Calculated properties

Q: What does HSE06 give for Fe on Ga's site next to Sc on Ga's site in wurtzite GaN (P63mc) (charge +1, spin 2, about C1 symmetry, nucleus: Ga with 4 N at 1.93 to 2.01 Å, 3.15 Å from the atom with the most spin) (remark: the isotropic part lacks core polarization)?
A: The smallest-magnitude principal value of the ⁶⁹Ga hyperfine tensor is 22.1 MHz, the ⁶⁹Ga principal hyperfine coupling constant (second largest in magnitude) is 22.3 MHz and the ⁶⁹Ga A-tensor eigenvalue of largest magnitude is 22.6 MHz.

Q: What does HSE06 give for a defect pair of O-site F and Ga-site Ti in monoclinic Ga2O3 (charge +1, spin 1/2, on the O site with 3 Ga at a mean 1.91 Å and the Ga site with 6 O at a mean 2.00 Å, about C1 symmetry, nucleus: Ga with 4 O at 1.82 to 1.87 Å, 3.39 Å from the atom with the most spin) (remark: the isotropic part lacks core polarization)?
A: The smallest-magnitude principal value of the ⁶⁹Ga hyperfine tensor is 19.6 MHz, the ⁶⁹Ga principal hyperfine coupling constant (second largest in magnitude) is 19.9 MHz and the ⁶⁹Ga A-tensor eigenvalue of largest magnitude is 22.5 MHz.